When hexagonal Au1 C2 S1 Ta4 (space group P-6m2) is calculated with r²SCAN, the N(EF) with SOC is 0.27 per eV per atom.
We ran r2SCAN+rVV10 on tetragonal Li1 Rb1 Se1 (space group P4/nmm) and found that its average Bader volume of Rb is 28.9 Å³, its average Bader volume of Li is 3.9 Å³ and its average Bader volume of Se is 45.1 Å³.
We ran r2SCAN+U+rVV10 on monoclinic Cl8 Fe2 Fr1 Na1 (space group C2/m) and found that its shortest Fe–Cl distance is 2.19 Å, its shortest Na–Cl distance is 2.72 Å and its shortest Fr–Cl distance is 3.52 Å.
We ran r²SCAN on hexagonal Ca1 La1 Rh4 Sn2 (space group P-6m2) and found that its average net Bader charge per Ca atom is 1.39 e, its average net Bader charge per La atom is 1.49 e, its average net Bader charge per Rh atom is -0.86 e and its average net Bader charge per Sn atom is 0.27 e.
We ran r²SCAN on cubic Am1 Nb1 O6 Ra2 (space group Fm-3m) and found that its effective density of states for holes at T = 300 K is 2.3e+20 cm^-3, its valence-band separation Ev1 − Ev2 within the VBM spin channel is 0.00 eV and its energy separation between the spin-up and spin-down valence-band maxima is 2.52 eV.
When monoclinic Au2 Rh1 Sc8 (space group C2/m) is calculated with r²SCAN, the average Bader volume of Sc is 13.9 Å³, the average Bader volume of Rh is 42.2 Å³ and the average Bader volume of Au is 39.8 Å³.
We ran r²SCAN on monoclinic Al3 Ca2 Rh2 (space group C2/m) and found that its Ca 3d partial density of states at the Fermi level per eV per Ca atom is 0.28, its Rh 4d partial density of states at the Fermi level per eV per Rh atom is 0.32 and its Al 3p partial density of states at the Fermi level per eV per Al atom is 0.40.
We ran r²SCAN on monoclinic Ga1 Ni1 Pd1 (space group Cm) and found that its product of resistivity and electron mean free path along the least favourable axis is 24.5 ×10⁻¹⁶ Ω m².
We ran r2SCAN+U on trigonal F9 K3 Ni2 Sr1 (space group P-3m1) and found that its magnetic moment per atom is 0.0 μB/atom.
When rhombohedral Au4 Ca1 Mg1 Y2 (space group R-3m) is calculated with r²SCAN, the number of 4d electrons per yttrium atom in filled states is 2.4, the occupied Y 4d band centre relative to EF is -2.56 eV, the number of 5d electrons per gold atom in filled states is 9.7 and the occupied Au 5d band centre relative to EF is -4.90 eV.
When hexagonal Nb12 P7 (space group P-6) is calculated with r²SCAN, the heat of formation is -1.0 eV atom⁻¹.
We ran r2SCAN+rVV10 shifted to the HSE06 gap on RbThSe2Cl (space group P21/m) and found that its static index of refraction (electronic only) is 2.10, its optical permittivity ε_opt is 4.39, its n(589 nm) is 2.21, its birefringence Δn at long wavelengths is 0.230, its refractive-index anisotropy at 589 nm is 0.300 and its Vd is 13.
We ran r2SCAN+rVV10 on trigonal Ag2 Br9 Ca1 Rb3 (space group P-3m1) and found that its atomic volume is 32 Å³ per atom.
We ran r2SCAN+U+rVV10 shifted to the HSE06 gap on monoclinic Br6 Na1 W1 (space group C2/c) and found that its static index of refraction (electronic only) is 2.41, its optical permittivity ε_opt is 5.83, its n(589 nm) is 2.07, its birefringence Δn at long wavelengths is 0.262, its refractive-index anisotropy at 589 nm is 0.386 and its lowest photon energy with direct absorption coefficient α_dir ≥ 1 μm⁻¹ is 1.44 eV.
When tetragonal Ba2 Ge4 Pd3 Zn1 (space group P-4m2) is calculated with r²SCAN, the absorption cross section per particle volume (C_abs/V) for a small sphere immersed in water, 400 to 700 nm is 28 μm²/μm³ and the absorption cross section per particle volume (C_abs/V) for a small sphere immersed in water, 700 to 1350 nm is 6.2 μm²/μm³.
We ran r²SCAN on cubic Fe4 Nb1 Ni1 (space group F-43m) and found that its atomic volume is 13 Å³ per atom.